{"compound": "wurtzite GaN", "system": "substitutional Mn impurity at the Ga site neighboring a substitutional In impurity at the Ga site, charge +1, spin 3/2, about C1 symmetry, nucleus: Mn with 4 N at 1.86 to 1.93 Å, part of the defect and with the most spin", "method": "r2SCAN on HSE06 geometries", "remark": "transition-metal guests' couplings missed their lab check; the orbital term is left out, and may be large", "isotropic part of the manganese-55 hyperfine interaction [MHz]": -64.8, "dipolar part T of the ⁵⁵Mn hyperfine interaction (A∥ = a_iso + 2T) [MHz]": -22.9}